{"formula": "t-HfO2 (100) slab in vacuum (P42/nmc, 8 cation layers)", "case": "indexed with a = 3.6 Å, b = 3.6 Å, c = 5.2 Å, coverage of 2 H2O per 37 Å² on each surface", "xc": "LDA on r²SCAN+rVV10 geometries", "remark": "the same calculation in r2SCAN+rVV10 missed its lab check; rough, as the bare film leaves this phase", "[E(slab + n H2O) − E(bare slab) − n E(H2O)]/n [eV]": -1.696}